Simulation summary

MgFe<sub>2</sub>B<sub>2</sub> [I4/mmm] / r²SCAN (remark: not the ground state; doubtful) / E<sub>form</sub>: -0.09 eV per atom
CdSb2 [P-3m1] / RPA@r²SCAN / E<sub>form</sub>: 0.08 eV per atom
In<sub>5</sub>BP<sub>2</sub>As<sub>4</sub> [P4mm] / r²SCAN / E<sub>form</sub>: 0.13 eV per atom
MgCd2Hg2Se5 [C2] / HSE / E<sub>form</sub>: -0.70 eV per atom
TaAu<sub>2</sub>Cu [P4/mmm] / mBEEF / E<sub>form</sub>: -0.13 eV per atom
Ba<sub>2</sub>CdAs<sub>2</sub> [Ibam] / WC (remark: doubtful: it includes the strain energy of another functional's geometry) / E<sub>form</sub>: -1.01 eV per atom
Mn<sub>5</sub>Fe<sub>2</sub>Ni<sub>7</sub> [P4/mmm] / SevenNet-l3i5 (machine-learned potential) / E<sub>form</sub>: -0.07 eV per atom
FeNi5 [P-62m] / PET-OMat-S (machine-learned potential) / E<sub>form</sub>: -0.04 eV per atom